| Compound | Space group | Functional | Maximum atomic magnetic moment μ_max [μB] | Saturation magnetisation μ_0M_s [T] | abs((N_↑ − N_↓)/(N_↑ + N_↓)) at EF [%] | Magnetic energy difference ΔE = E_other − EFM (lowest-energy other order) [meV per magnetic atom] |
|---|---|---|---|---|---|---|
| BaMnRuP2 | Cmme | r²SCAN | 3.31 | 0.00 | 0.0 | -102 |